crystal & symmetry & case & theory & remark & result \\
\hline
ordered VZrSe$_{3.5}$Te$_{0.5}$ & Pm & - & r²SCAN+D3(BJ) & - & near-Fermi-level density of states (DOS, window half-width ≈ 0.4 eV) 0.424 states/eV per atom; spin polarisation of the electronic states near the Fermi level 67.21 %; maximum spin magnetic moment on a single atom 1.544 Bohr magnetons \\
CuFeCoSnGe & Pmma & ↑↓↑↓ spin order & HSE06 hybrid DFT & - & maximum spin magnetic moment on a single atom 2.696 Bohr magnetons \\
Li2SnF6 & P-31m & - & HSE06 hybrid DFT & - & calculated band gap E$_{g}$ 7.8 eV \\
CaOsPtSi$_{2}$ & I-4m2 & - & DFT (PBEsol) & - & formation energy per atom -0.8 eV/atom \\
MgSc$_{2}$N & P6$_{3}$/mmc & (0001) plane strained biaxially by +1.5% & DFT (PBEsol) & - & near-Fermi-level density of states (DOS, window half-width ≈ 0.2 eV) 0.987 states/eV per atom; strain energy E$_{s}$ 4.973 meV atom⁻¹; half-trace of the in-plane stress tensor (compression negative) 3.152 GPa \\
Ta$_{4}$SnC$_{2}$Se & P-6m2 & -1.5% [1-100] uniaxial strain & DFT (PBEsol) & doubtful & strain energy E$_{s}$ 2.473 meV atom⁻¹ \\
Pd$_{3}$Cu$_{7}$ & C2/m & +2.4% [001] uniaxial strain & DFT (PBEsol) & - & near-Fermi-level density of states (DOS, window half-width ≈ 0.2 eV) 0.348 states/eV per atom; strain energy E$_{s}$ 3.694 meV atom⁻¹; tension-positive uniaxial stress 3.641 GPa \\
Ru$_{2}$CoAl & P4/mmm & - & rSCAN & - & net spin moment 0.7 μ_B/atom \\